1. Mo(CO)6 adsorbed on Si(100)-(2×1), with one Cl on each dimer atom, coverage 0.85 per nm², intact: RPBE-D3//r²SCAN+rVV10 (remark: not checked against measurements) adsorption energy (negative if bound) -0.31 eV
2. sodium–rubidium neutral-atom pair in isolation, lowest electronic state found, relative to the separated-atom limit: scalar-relativistic MP2 (remark: not checked against measurements) interaction energy (0.5 Å apart) 859.7 eV, interaction energy (0.6 Å apart) 503.2 eV, interaction energy (0.7 Å apart) 296.9 eV, interaction energy (0.8 Å apart) 182.1 eV, interaction energy (0.9 Å apart) 118.1 eV, interaction energy (1 Å apart) 80.53 eV
3. hexagonal Re (space group P63/mmc), I2-type BSF on (0001), biaxially compressed by 2% in the plane: RPBE on r²SCAN geometries (remark: not checked against measurements) fault energy 205 mJ/m²
4. abstraction reaction SiH3CH3 + OH → SiH3CH2 + H2O in the gas phase: ωB97X-D3(BJ) activation entropy at 298 K and 1 bar (from separated reactants, doublet path) -105.0 J/(mol K), zero-point contribution to the activation enthalpy (from separated reactants, doublet path) -7.1 kJ/mol
5. dissociation of adsorbed SiI2OH into adsorbed SiIOH and adsorbed I on the Ru/Si-terminated (110) surface of CsCl-type RuSi: harmonic transition-state theory on r²SCAN+rVV10//rev-vdW-DF2 (remark: the same calculation in rev-vdW-DF2 missed its lab check on barriers) log10 of the forward rate constant in s⁻¹ (200 °C) 10.5, log10 of the forward rate constant in s⁻¹ (300 °C) 10.9, log10 of the forward rate constant in s⁻¹ (400 °C) 11.1, log10 of the backward rate constant in s⁻¹ (300 °C, per site at unit coverages) 11.4
6. an isolated pair of neutral Cd and Ba atoms, lowest electronic state found, relative to the separate atoms: scalar-relativistic ωB97M-V (remark: not checked against measurements) interaction energy (0.8 Å apart) 741.5 eV, interaction energy (0.9 Å apart) 468.6 eV, interaction energy (1 Å apart) 296.3 eV, interaction energy (1.1 Å apart) 190.3 eV, interaction energy (1.2 Å apart) 125.3 eV, interaction energy (1.3 Å apart) 84.52 eV
7. acid dissociation [Ni(C6H5O2)(H2O)4]⁺ ⇌ [Ni(C6H4O2)(H2O)4] + H⁺ in water, ligand, in any protonation state: catecholate: PBE0-D3(BJ)/SMD//B3LYP-D4 with no outer waters and a literature proton hydration energy (remark: the same calculation in ωB97M-V/SMD missed its lab check; the method's mean absolute error on like measurements is 4.1 log units; a structure keeps a stray imaginary mode) pKa at 25 °C 7.1
8. (0001)-oriented β-Si3N4 covered by NH2 and NH species at respective areal densities of 6.0 and 6.0 per nm², etch step (*N)2(*NH)SiF + HF(g) → (*N)2SiF2···*NH2 (HF adding across the Si-N back bond (to *NH); biaxially strained by -2%), lateral cell size: 1.44 nm²: HSE06-D3(BJ)//r²SCAN+rVV10 (remark: not checked against measurements) adsorption energy before reaction (negative if bound) -0.46 eV, reaction energy (from the separated reactants to the product) 0.29 eV